DFT results

Q: What does hybrid DFT (HSE06) give for Zn on Ga's site with added H near the interface of Si3N4 on the polar faces of GaN (3.5 Å deep in GaN, interface 1, Ga-face (0001) GaN/Si₃N₄) (remark: one site in one model; its depth differs with its charge; not checked against measurements)?
A: The Eb,H (positive if bound) w.r.t. interstitial H 4.9 Å into GaN at EF = EV(GaN) is 1.05 eV, the Eb (positive = bound) vs. H_i at 4.9 Å depth in GaN, EF = (EV + EC)/2 of GaN is 1.59 eV and the hydrogen binding energy (> 0 if bound) relative to the interstitial 4.9 Å within GaN, EF at the CBM of GaN is 1.59 eV.